Simulation summary

Crystal, Functional, Enthalpy of reaction at 298 K [kJ mol⁻¹]
bimolecular gas-phase insertion step SiF2 + Si(CH3)4 → CH3Si(CH3)2SiF2CH3, r²SCAN-D4//ωB97X-D3(BJ), -152.7